DFT results

HISS predicts that O-vacancy defect near the interface of an amorphous Al2O3 film on amorphous SiO2 (2.6 Å into the amorphous Al2O3 from interface 1) (remark: one site in one model; a metastable level in HSE06; the glass itself may hold the carrier; includes a wider rearrangement of the stack; the same calculation in HSE06 missed its lab check) has a (0/-1) charge transition level above the VBM of amorphous Al2O3 of 6.35 eV.